Simulation summary

When the reaction [C4H9S]* + Ru(EtCp)2 → EtCp* + [C4H9S]Ru(EtCp) (Ru(EtCp)2 = bis(ethylcyclopentadienyl)ruthenium) at a full inhibitor layer of butanethiol (bound by BuSH + OH* → C4H9S* + H2O; 2.7 per nm²) on a-TiO2 (4.1 OH/nm²) (1.46 nm² cell) is calculated with rev-vdW-DF2//r2SCAN+rVV10 (remark: not checked against measurements; from a constrained structure, not a true saddle; one patch of a glass that a learned potential made; the constraint may raise the top; the products lie above the transition state), the transition-state energy referenced to the reactants at infinite separation is 1.27 eV.
When the reaction GaMe3 → C3H8Ga* + H* (by C-H scission; GaMe3 = trimethylgallium) on clean Mo(110) (1.12 nm² cell) is calculated with r2SCAN+rVV10 (remark: this method missed its lab check on barriers), the transition-state energy referenced to the reactants at infinite separation is -1.50 eV.
We ran ωB97M-V//r2SCAN+rVV10 on the reaction O-H* + Hf(OtBu)4 → O-Hf(OtBu)3* + tBuOH (Hf(OtBu)4 = tetrakis(tert-butoxo)hafnium) at a full inhibitor layer of butylphosphonic acid (bound by BuPO3H2 + OH* → PC4H10O3* + H2O; 3.3 per nm²) on a-HfO2 (6.7 OH/nm²) (1.19 nm² cell) (remark: not checked against measurements; from a constrained structure, not a true saddle; one patch of a glass that a learned potential made; other bonds change too) and found that its transition-state energy referenced to the reactants at infinite separation is 5.49 eV and its change in transition-state energy due to the inhibitor (inhibited − uninhibited, most favorable site on each) is 7.62 eV.
When the reaction [C2H5O]* + Ru(tmm)(CO)3 → [C2H5O]Ru(tmm)(CO)2* + CO (Ru(tmm)(CO)3 = tricarbonyl(trimethylenemethane)ruthenium) at a full inhibitor layer of ethanol (bound by EtOH → C2H5O* + ½ H2; 5.7 per nm²) on clean Ru(0001) (1.57 nm² cell) is calculated with optB88-vdW//r2SCAN+rVV10 (remark: not checked against measurements; from a constrained structure, not a true saddle), the transition-state energy referenced to the reactants at infinite separation is 3.25 eV and the transition-state energy relative to the adsorbed state is 3.82 eV.
We ran rev-vdW-DF2//r2SCAN+rVV10 on the reaction O-H* + GeH4 → O-GeH3* + H2 on amorphous SiO2 with 4.1 OH per nm² (1.45 nm² cell) (remark: r2SCAN+rVV10 missed its lab check on barriers; one patch of a glass that a learned potential made; the slab has a lower form) and found that its transition-state energy referenced to the reactants at infinite separation is 1.29 eV.
When the reaction Si-N + NH3 → Si-NH2 + H-N of one molecule with one Si-N bond in amorphous SiOCN containing 11 atomic percent hydrogen (modeled as Si40O40N18C10H14) (mean over 3 typical bonds) is calculated with r2SCAN on r2SCAN+rVV10 geometries (remark: barely checked against measurements; the glass is a bond-switching model; probably about 0.2 eV too low, to judge by coupled cluster on molecules; at some sites the attacked bond doesn't fully break; at some sites a higher saddle may lie on the way), the ΔE‡ (relative to the separated gas molecule and glass) is 3.05 eV.
We ran optB88-vdW//r2SCAN+rVV10 on the reaction WCl5 → WCl4* + Cl* at a full inhibitor layer of acetylacetone (enol) (bound by Hacac → C5H7O2* + ½ H2; 2.7 per nm²) on clean W(110) (1.48 nm² cell) (remark: not checked against measurements; the top may be a constrained point on the way into the layer) and found that its transition-state energy referenced to the reactants at infinite separation is 0.36 eV.
When the reaction Si-O + H2O → Si-OH + H-O of one molecule with one Si-O bond in borosilicate glass with a 4:15 molar ratio of boron to silicon (model composition Si30B8O72) (at one 1.63 Å bond picked as typical, with the attacked Si bonded to 4 O, and the leaving O to 2 Si at an angle of 124° to the bond) is calculated with rev-vdW-DF2 on r2SCAN+rVV10 geometries (remark: barely checked against measurements; the glass is a bond-switching model; probably about 0.2 eV too low, to judge by coupled cluster on molecules; a higher saddle may lie on the way), the ΔE‡ (relative to the separated gas molecule and glass) is 1.20 eV and the activation energy Ea from the lowest-energy pre-reaction state at the bond is 1.73 eV.
We ran HSE06-D3(BJ)//r2SCAN+rVV10 on the reaction HfCl4 → HfCl3* + Cl* at a full inhibitor layer of acetic acid (bound by AcOH + OH* → C2H3O2* + H2O; 5.7 per nm²), less one molecule per cell, on wurtzite-type CoO(0001) surface with a bridging OH coverage of 5.7 nm⁻² (model of the native oxide of Co) (1.40 nm² cell) (remark: not checked against measurements; from a constrained structure, not a true saddle) and found that its transition-state energy referenced to the reactants at infinite separation is -1.92 eV, its transition-state energy relative to the adsorbed state is 0.29 eV and its change in transition-state energy due to the inhibitor (inhibited − uninhibited, most favorable site on each) is 1.05 eV.
We ran r2SCAN+rVV10 on the reaction [C6H6N]* + HfCl4 → Cl* + [C6H6N]HfCl3 at a full inhibitor layer of aniline (bound by aniline → C6H6N* + H*; 4.5 per nm²), less one molecule per cell, on bare C54-phase TiSi2(001) (1.57 nm² cell) (remark: not checked against measurements; from a constrained structure, not a true saddle; the products lie above the transition state; the slab has a lower form) and found that its transition-state energy referenced to the reactants at infinite separation is -0.29 eV.
We ran PBE0-D3(BJ) on r2SCAN+rVV10 geometries on the reaction Si-O + NH3 → Si-NH2 + H-O of one molecule with one Si-O bond in organosilicate glass (SiCOH) with CH2 as a quarter of its bridges (modelled as Si32C16O48H32) (at one 1.62 Å bond picked for a low product, with the attacked Si bonded to 4 O, and the leaving O to 2 Si at an angle of 131° to the bond) (remark: barely checked against measurements; the glass is a bond-switching model; probably about 0.2 eV too low, to judge by coupled cluster on molecules) and found that its ΔE‡ (relative to the separated gas molecule and glass) is 2.45 eV and its activation energy Ea from the lowest-energy pre-reaction state at the bond is 2.92 eV.
When the reaction O-[C3H9Si]* + Hf(NMe2)4 → O-Hf(NMe2)3* + [C3H9Si]NMe2 (Hf(NMe2)4 = tetrakis(dimethylamido)hafnium) at a full inhibitor layer of (dimethylamino)trimethylsilane (bound by SiMe3(NMe2) + H* → SiC3H9* + C2H7N; 2.0 per nm²) on beta-Si3N4 (0001) with 6.0 OH and 6.0 NH groups per nm² (1.50 nm² cell) is calculated with r2SCAN+rVV10 (remark: not checked against measurements; from a constrained structure, not a true saddle; the slab has a lower form), the transition-state energy referenced to the reactants at infinite separation is 1.76 eV and the transition-state energy relative to the adsorbed state is 2.31 eV.
We ran rev-vdW-DF2//r2SCAN+rVV10 on the reaction [C4H9S]* + HfCl4 → Cl* + [C4H9S]HfCl3 at a full inhibitor layer of butanethiol (bound by BuSH + OH* → C4H9S* + H2O; 5.6 per nm²), less one molecule per cell, on OH-covered Cu2O(100) (5.6 bridging OH per nm²), a model for native Cu oxide (1.43 nm² cell) (remark: not checked against measurements; from a constrained structure, not a true saddle; the true top may be higher) and found that its transition-state energy referenced to the reactants at infinite separation is 1.90 eV and its transition-state energy relative to the adsorbed state is 2.26 eV.
We ran r2SCAN+rVV10 on the reaction Hf(NMe2)4 → C8H23HfN4* + H* (by C-H scission; Hf(NMe2)4 = tetrakis(dimethylamido)hafnium) at a full inhibitor layer of acetylacetone (enol) (bound by Hacac → C5H7O2* + ½ H2; 2.7 per nm²), less one molecule per cell, on clean Cu(111) (1.48 nm² cell) (remark: not checked against measurements; the inhibitors move aside, over an unknown barrier) and found that its transition-state energy referenced to the reactants at infinite separation is -0.08 eV and its transition-state energy relative to the adsorbed state is 1.18 eV.
We ran r2SCAN on r2SCAN+rVV10 geometries on the reaction Si-O + HCl → Si-Cl + H-O of one molecule with one Si-O bond in organosilicate glass (SiCOH) with one methyl group to each Si (modelled as Si22C22O33H66) (at one 1.63 Å bond picked as typical, with the attacked Si bonded to 3 O and 1 C, and the leaving O to 2 Si at an angle of 145° to the bond) (remark: barely checked against measurements; the glass is a bond-switching model; probably about 0.2 eV too low, to judge by coupled cluster on molecules) and found that its ΔE‡ (relative to the separated gas molecule and glass) is 1.52 eV and its activation energy Ea from the lowest-energy pre-reaction state at the bond is 1.80 eV.
We ran HSE06-D3(BJ)//r2SCAN+rVV10 on the reaction SiMe3(NMe2) → SiMe3* + NMe2* (SiMe3(NMe2) = (dimethylamino)trimethylsilane) on hydroxylated (0001) surface of wurtzite ZnO with 5.6 bridging OH groups per nm² (1.08 nm² cell) (remark: r2SCAN+rVV10 missed its lab check on barriers; the polar slab has an unscreened field; the saddle may be that of another motion) and found that its transition-state energy referenced to the reactants at infinite separation is -0.38 eV.
We ran RPBE//r2SCAN+rVV10 on the reaction imidazole → N2C3H3* + H* (by N-H scission, with the H going to the surface's N) on bare (100) face of TiN (1.16 nm² cell) (remark: r2SCAN+rVV10 missed its lab check on barriers) and found that its transition-state energy referenced to the reactants at infinite separation is 0.87 eV.
We ran HSE06-D3(BJ)//r2SCAN+rVV10 on the reaction [C2H3O2]* + Ru(tmm)(CO)3 → [C2H3O2]Ru(tmm)(CO)2* + CO (Ru(tmm)(CO)3 = tricarbonyl(trimethylenemethane)ruthenium) at a full inhibitor layer of acetic acid (bound by AcOH + OH* → C2H3O2* + H2O; 4.1 per nm²), less one molecule per cell, on amorphous MoO3 with an OH density of 4.1 nm⁻², as a model of native Mo oxide (1.46 nm² cell) (remark: not checked against measurements; a structure isn't fully relaxed; an unconfirmed saddle; one patch of a glass that a learned potential made; the reference layer relaxed to a lower form) and found that its transition-state energy referenced to the reactants at infinite separation is 1.29 eV and its transition-state energy relative to the adsorbed state is 1.87 eV.
We ran optB88-vdW//r2SCAN+rVV10 on the reaction O-H* + Hf(NMe2)4 → O-Hf(NMe2)3* + HNMe2 (Hf(NMe2)4 = tetrakis(dimethylamido)hafnium) at a full inhibitor layer of aniline (bound by aniline + OH* → C6H6N* + H2O; 2.3 per nm²) on hydroxylated monoclinic ZrO2(-111) with 4.5 bridging OH nm⁻² (1.33 nm² cell) (remark: not checked against measurements; the top may be a constrained point on the way into the layer) and found that its transition-state energy referenced to the reactants at infinite separation is -0.92 eV and its change in transition-state energy due to the inhibitor (inhibited − uninhibited, most favorable site on each) is 1.30 eV.
When the reaction Ru(tmm)(CO)3 → Ru(tmm)(CO)2* + CO (Ru(tmm)(CO)3 = tricarbonyl(trimethylenemethane)ruthenium) at a full inhibitor layer of (dimethylamino)trimethylsilane (bound by SiMe3(NMe2) + H* → SiC3H9* + C2H7N; 2.5 per nm²), less one molecule per cell, on a-Si2N2O (NH2: 1.7 nm⁻², OH: 3.4 nm⁻², NH: 3.4 nm⁻²) (1.18 nm² cell) is calculated with optB88-vdW//r2SCAN+rVV10 (remark: not checked against measurements; its edge-sharing tetrahedra may be unusually reactive; one patch of a glass that a learned potential made; the slab has a lower form), the transition-state energy referenced to the reactants at infinite separation is 1.01 eV, the transition-state energy relative to the adsorbed state is 1.80 eV, the change in transition-state energy due to the inhibitor (inhibited − uninhibited, most favorable site on each) is 0.28 eV, the ΔE, separated reactants → adsorbed products is 0.52 eV and the reaction energy from the separated reactants to the separated products is 0.88 eV.
We ran optB88-vdW//r2SCAN+rVV10 on the reaction O-H* + HfCl4 → O-HfCl3* + HCl on hydroxylated hexagonal La2O3(0001) (10.0 OH/nm²) (1.20 nm² cell) (remark: r2SCAN+rVV10 missed its lab check on barriers; a higher saddle may lie on the way; other bonds change too; the saddle may be that of another motion; the slab has a lower form; the surface has many forms, and lower ones may exist) and found that its transition-state energy referenced to the reactants at infinite separation is -2.31 eV.
When the reaction P-O + H2 → P-H + H-O of one molecule with one P-O bond in PSG with a cation fraction P/(P + Si) of 1/9 (model Si32P4O74) (at one 1.58 Å bond picked for a low transition state, with the attacked P bonded to 4 O, and the leaving O to 1 P and 1 Si at an angle of 143° to the bond) is calculated with PBE0-D3(BJ) on r2SCAN+rVV10 geometries (remark: barely checked against measurements; the glass is a bond-switching model; probably about 0.2 eV too low, to judge by coupled cluster on molecules; the highest of 2 saddles; the H passes by way of another atom; a higher saddle may lie on the way), the ΔE‡ (relative to the separated gas molecule and glass) is 2.03 eV and the activation energy Ea from the lowest-energy pre-reaction state at the bond is 2.06 eV.